Simulation summary

DD-PBE0 on HSE06 geometries predicts that Mn_Si in diamond cubic silicon (charge -1, spin 2, about Cs symmetry, nucleus: Si with 4 Si at 2.33 to 2.36 Å, 3.87 Å from the atom with the most spin, mean of 2 alike) (remark: may be spin-contaminated) has a site spin magnetisation (Voronoi-cell integration) of 0.014 electrons.

PBEsol on HSE06 geometries predicts that Cu on Si's site in zinc-blende SiGe (F-43m) (an ordered alloy, charge -2, spin 1/2, about Cs symmetry, nucleus: Si with 4 Ge at 2.40 to 2.41 Å, 6.12 Å from the atom with the most spin, mean of 2 alike) has a site spin magnetisation (Voronoi-cell integration) of 0.013 electrons.

r²SCAN on HSE06 geometries gives N_C–V_Si in 4H-silicon carbide (4H polytype, charge -1, spin 1, on the hexagonal site of C and the quasi-cubic site of Si, about Cs symmetry, nucleus: Si with 4 C at 1.82 to 1.90 Å, 1.82 Å from the atom with the most spin, mean of 2 alike, the lower in isotropic coupling's size of 2 such) a site spin magnetisation (Voronoi-cell integration) of 0.000 electrons.

PBEsol on HSE06 geometries predicts that B_Si in beta-silicon nitride (P6_3/m) (charge 0, spin 1/2, about Cs symmetry, nucleus: Si with 4 N at 1.73 to 1.74 Å, 3.41 Å from the atom with the most spin, mean of 4 alike) has a site spin magnetisation (Voronoi-cell integration) of 0.001 electrons.

HSE predicts that F_O–H_i in alpha-quartz silica (charge +1, spin 1/2, about C1 symmetry, nucleus: F with 2 Si at 1.73 to 1.79 Å, part of the defect, 3.77 Å from the atom with the most spin) (remark: this charge is never the stable one) has a site spin magnetisation (Voronoi-cell integration) of 0.000 electrons.

DD-PBE0 on HSE06 geometries predicts that P on O's site in alpha-Al2O3 (R-3c) (charge 0, spin 1/2, about C2 symmetry, nucleus: P with 4 Al at 2.12 to 2.24 Å, part of the defect and with the most spin) has a site spin magnetisation (Voronoi-cell integration) of 0.644 electrons.

r²SCAN on HSE06 geometries predicts that Mn_Ga in IGZO (P2/m) (Ga and Zn ordered in rows, charge +2, spin 1, about Cs symmetry, nucleus: In with 6 O at 2.13 to 2.28 Å, 3.61 Å from the atom with the most spin, mean of 2 alike) has a site spin magnetisation (Voronoi-cell integration) of 0.003 electrons.

r²SCAN on HSE06 geometries gives V_Si in zircon-type hafnium silicate (charge -3, spin 1/2, about Cs symmetry, nucleus: Hf with 8 O at 1.91 to 2.35 Å, 4.5 Å from the atom with the most spin) (remark: this charge is never the stable one) a site spin magnetisation (Voronoi-cell integration) of 0.002 electrons.

HSE gives F_As in zincblende gallium arsenide (F-43m) (charge +1, spin 1/2, about Cs symmetry, nucleus: Ga with 4 As at 2.45 to 2.46 Å, 4.04 Å from the atom with the most spin, mean of 2 alike) (remark: this charge is never the stable one) a site spin magnetisation (Voronoi-cell integration) of 0.024 electrons, a Ns↑ − Ns↓ in the atom's PAW sphere of 0.006 electrons, a p-projected spin magnetization within the atom's PAW sphere of 0.011 electrons and a d-orbital spin population in the atom's PAW sphere of 0.003 electrons.

r²SCAN on HSE06 geometries predicts that Fe_Hf in monoclinic hafnium oxide (P2_1/c) (charge +1, spin 5/2, about C1 symmetry, nucleus: Hf with 7 O at 2.04 to 2.25 Å, 3.13 Å from the atom with the most spin) has a site spin magnetisation (Voronoi-cell integration) of 0.000 electrons.

HSE predicts that a vacancy of Sn in rutile SnO2 (P42/mnm) (charge -1, spin 1/2, about C1 symmetry, nucleus: Sn with 6 O at 1.92 to 2.25 Å, 3.0 Å from the atom with the most spin) (remark: the state is in doubt) has a site spin magnetisation (Voronoi-cell integration) of -0.002 electrons, a Ns↑ − Ns↓ in the atom's PAW sphere of -0.001 electrons and a p-projected spin magnetization within the atom's PAW sphere of -0.002 electrons.

DD-PBE0 on HSE06 geometries predicts that N_Al in wurtzite aluminum nitride (P6_3mc) (charge -3, spin 1/2, about C1 symmetry, nucleus: Al with 4 N at 1.81 to 1.90 Å, 2.89 Å from the atom with the most spin) has a site spin magnetisation (Voronoi-cell integration) of 0.018 electrons.

PBEsol on HSE06 geometries gives P_i in ZB indium phosphide (charge +2, spin 1/2, about C3v symmetry, nucleus: In with 4 P at 2.54 to 2.63 Å, 3.42 Å from the atom with the most spin, mean of 3 alike) (remark: this charge is never the stable one) a site spin magnetisation (Voronoi-cell integration) of 0.020 electrons.

r²SCAN on HSE06 geometries gives Cu_C in cubic diamond (carbon) (charge +1, spin 1, about C3v symmetry, nucleus: C with 4 C at 1.54 to 1.56 Å, 2.95 Å from the atom with the most spin, mean of 3 alike) a site spin magnetisation (Voronoi-cell integration) of 0.012 electrons.

HSE gives N_i in ordered Hf0.5Zr0.5O2 (Pc) (polar orthorhombic phase, Hf and Zr in alternate (001) planes, charge +2, spin 1/2, about C1 symmetry, nucleus: Hf with 7 O at 2.07 to 2.30 Å, 3.09 Å from the atom with the most spin) a site spin magnetisation (Voronoi-cell integration) of 0.010 electrons, a Ns↑ − Ns↓ in the atom's PAW sphere of 0.001 electrons, a p-projected spin magnetization within the atom's PAW sphere of 0.002 electrons and a d-orbital spin population in the atom's PAW sphere of 0.007 electrons.

DD-PBE0 on HSE06 geometries gives V_Ga in 3C-gallium phosphide (charge 0, spin 3/2, about Td symmetry, nucleus: P with 3 Ga at 2.36 Å, with the most spin, mean of 4 alike) a site spin magnetisation (Voronoi-cell integration) of 0.493 electrons.